Simulation summary

Formula; Symmetry; Theory; Volume [Å³/atom]
Rb3Cu5O4 (rubidium copper oxide); P21/c, No. 14; r2SCAN+U; 20.7
gold monosulfide (AuS); C2/m, No. 12; r2SCAN+rVV10; 21.6
Os-Ir-Al compound OsIrAl2; Fm-3m, No. 225; r²SCAN; 13.4
CrBS3; R-3c; r2SCAN+rVV10; 16.0